Calculated properties

At the MACE-MPA-0 (machine-learned potential) level, orthorhombic In2Ga3P4As in Imm2, no. 44 shows a formation energy per atom of -0.3 eV atom⁻¹.
At the HSE06 level, the (110) facet of tetragonal Ta5W3 in P4/mmm, no. 123 (d_slab = 9.1 Å) (remark: doubtful: it includes the strain energy of another functional's geometry) shows an E_surf of 3.0 J m-2.
At the r2SCAN+SOC level, a neutral Zr vacancy in HfZrBi in I4mm (27-atom cell, from the pure elements) (remark: doubtful: it includes the strain energy of another functional's geometry) shows a defect formation energy of 1.7 eV.
At the LDA level, the (010) facet of monoclinic Mg6InGa5 in C2/m, no. 12 (d_slab = 6.4 Å) shows an E_vac − E_F of 3.7 eV.
At the HSE12s level, a sheet of Hf2TiS4Se2 in C2/m (1 layer) (remark: doubtful: the run may have ended in a false, metastable or unconverged electronic or spin state) shows a calculated minimum direct energy gap of 1.195 eV.
According to r²SCAN, Ta2NbWC3 in R3m has a cell length a of 3.105 Å and a c-axis lattice parameter of 30.25 Å.
According to GGA-PBEsol, the (10-10) facet of trigonal Mn3Rh2Pt in P-3m1, no. 164 (d_slab = 7.4 Å) has a DOS within ~0.2 eV of E_F of 1.016 states/eV per atom, a spin polarization near the Fermi level of 39.08 % and a maximum local spin moment of 4.005 μB.
According to r2SCAN+rVV10, a neutral vacant aluminum site in tetragonal CoAl2 in P4/mmm, no. 123 (calculated in a cell of 24 atoms) has a DOS within ~0.4 eV of E_F of 0.392 states/eV per atom.
According to optB86b-vdW, a neutral nickel-on-gallium antisite in tetragonal Ni5GaBi in P4/mmm, no. 123 (calculated in a cell of 28 atoms) has a DOS within ~0.4 eV of E_F of 1.039 states/eV per atom, a spin polarization near the Fermi level of -7.43 %, a M_tot per cell of 1.307 μB and a maximum local spin moment of 0.356 μB.
According to LDA, the (100) facet of β-rubidium silanide (d_slab = 13.8 Å) has a calculated band-gap energy of 2.3 eV.
At the HSE06 level, a neutral Te vacancy (site 6 of 7) in Cd7ZnSeTe7 in R3m (48-atom cell) shows a calculated largest E_g near the Fermi energy of 1.530 eV and a calculated HOMO-LUMO gap of 1.530 eV.
At the r²SCAN level, orthorhombic Ti2V4Co5Ir in Imm2, no. 44 shows a DOS within ~0.4 eV of E_F of 0.658 states/eV per atom, a spin polarization near the Fermi level of 71.30 %, a maximum local spin moment of 1.532 μB and an enthalpy of mixing ΔH_mix from the Immm end members Ti6Co5Ir and V6Co5Ir of 5.243 meV/atom.
According to GGA-PBEsol, the (001) facet of cubic VGe in P213, no. 198 (d_slab = 9.6 Å) has an E_surf of 1.8 J m-2.
At the r²SCAN level, CaMgGe4O10 in Pmc21 shows an enthalpy of mixing ΔH_mix from the Pbam end members CaGe2O5 and MgGe2O5 of 8.447 meV/atom.
At the GGA-PBEsol level, zinc substituting for copper (next to 3 Ag and 9 Cu) in rhombohedral Ag3Cu2 in R-3m, no. 166 (1 out of 16) (remark: doubtful) shows a substitutional energy of -0.4 eV.
At the MACE-MPA-0+D3(BJ) (machine-learned potential) level, a neutral O vacancy (next to 1 Cd, 2 Sn and 1 Zn) in Cd2Sn3ZnO6 in Cm (24-atom cell, from the pure elements) shows a defect formation energy of 3.2 eV.
According to SCAN+rVV10, a 2D slab of monoclinic WSnS4 in C2/m, no. 12 (1-layer-thick film) has a DOS within ~0.2 eV of E_F of 0.278 states/eV per atom.
At the HISS level, orthorhombic Cr4AgZnTe4Se4 in Imm2, no. 44 shows a calculated band-gap energy of 0.0 eV.
At the r²SCAN level, a neutral rubidium-on-calcium antisite in rhombohedral rubidium calcium chloride in R3c, no. 161 (40-atom supercell, referenced to the pure elements) shows a defect formation energy of 5.5 eV.
At the r2SCAN+D4 level, the (010) facet of monoclinic Al2Cu in P21/m, no. 11 (d_slab = 8.4 Å) (remark: doubtful) shows a DOS within ~0.2 eV of E_F of 0.256 states/eV per atom.
According to MS1, Mn substituting for Ti in Ti2Pd2InGa in P-6m2 (1 in 12) has a DOS within ~0.4 eV of E_F of 0.589 states/eV per atom, a spin polarization near the Fermi level of -1.68 %, a M_tot per cell of 3.943 μB and a maximum local spin moment of 3.991 μB.
According to GGA-PBEsol, a neutral vacant germanium site (next to 5 Ge, 2 Mo and 3 Ti) in orthorhombic TiMo2Ge6 in C222, no. 21 (calculated in a cell of 36 atoms) has a DOS within ~0.4 eV of E_F of 0.428 states/eV per atom.
At the HSE06 level, the (11-20) facet of trigonal TiNbCAs in P-3m1, no. 164 (d_slab = 8.1 Å) (remark: doubtful: it includes the strain energy of another functional's geometry) shows an E_surf of 2.4 J m-2.
According to GGA-PBEsol, monoclinic FeCo3Si2 in C2/m, no. 12 has a D_calc of 7.585 g cm⁻³, a mean nearest-neighbour distance of 2.308 Å, a mean bond length at the Fe site for 8-fold coordination of 2.452 Å and a mean bond length at the Co site for 8-fold coordination of 2.404 Å.